First-principles data

| crystal | space group | method | result |
|---|---|---|---|
| Cs3SbTe4 | I-43m | r2SCAN+rVV10 | net magnetization 0.0 μB per atom |
| Fe2GaGeN4 | I-4 | r2SCAN | max. atomic moment 3.44 μ_B; μ0M 0.11 T; absolute DOS spin polarization at EF 18 %; energy gain of the FM state over the most stable alternative spin configuration -246.9 meV per magnetic atom |
| Hf₂ReFe | Fm-3m | r2SCAN | crystallographic density Dx 14.75 g/cm³; cohesive energy 6.45 eV atom⁻¹; D(EF) 0.816 per eV per atom |
| Ca₂TaMoO₆ | P2₁/m | r2SCAN+U | crystallographic density Dx 6.14 g/cm³; energy above the lowest-energy combination of other phases -20 meV atom⁻¹ |
| FeBe₃ | Pmmn | PBEsol | cell volume per atom 8 A^3/atom |
| Ta₃Ir₁₅B₂ | Cm | PBE | cell volume per atom 14 A^3/atom |
| RbPbBr₃ (rubidium lead bromide) | Pnma | r2SCAN+rVV10 | cell volume per atom 37 A^3/atom |
| half-Heusler MnPdTe | - | r2SCAN | ΔHf -0.5 eV atom⁻¹ |